Q: What does PBEsol give for Y2ScInN4 in Cmmm?
A: The K_0 is 177 GPa.

Task: estimate the PBEsol result for C1 N3 Nb3 Zr1 in Amm2.
Answer: K_0 296 GPa

Q: What does PET-MAD-S 1.6 (machine-learned potential) give for ZrTaNb4N6 in P-6m2?
A: The K_0 is 243 GPa.

Q: What does rVV10 give for Mo3 Se2 Te6 Zr1 in P3m1?
A: The K_0 is 38 GPa.

Task: estimate the PBEsol result for In6 P1 Sb5 in Pmm2.
Answer: K_0 46 GPa

Q: What does PBEsol give for Sc4Au3In in R-3m?
A: The K_0 is 105 GPa.

Q: What does rVV10 give for Ga1 Sc3 Se3 Te3 in Pm?
A: The K_0 is 30 GPa.

Task: estimate the PET-OMAD-S (machine-learned potential) result for rocksaline MgMoN₂ (at 12 GPa).
Answer: K_0 306 GPa

Q: What does PBEsol give for Zr4Pt4PbGeSn2 in Cm?
A: The K_0 is 147 GPa.

Task: estimate the PBEsol result for Al1 As4 Bi2 Ga5 in P3m1.
Answer: K_0 57 GPa

Q: What does r2SCAN+rVV10 give for S3 Se3 Te2 Ti4 in P3m1?
A: The K_0 is 34 GPa.

Task: estimate the PBEsol result for K3 Rb1 Se1 Te1 in R3m.
Answer: K_0 15 GPa

Q: What does rVV10 give for Sn2P2Te5 in P-3m1?
A: The K_0 is 42 GPa.

Task: estimate the PBEsol result for ordered Hg₀.₅Zn₀.₅S in Pmn2₁.
Answer: K_0 68 GPa

Task: estimate the SG4 result for At2 Cs2 O1 Rb2 in I4/mmm.
Answer: K_0 9 GPa

Task: estimate the MACE-MPA-0 (machine-learned potential) result for Ni1 Pt1 Ti1 Zn1 in I4̄m2.
Answer: K_0 179 GPa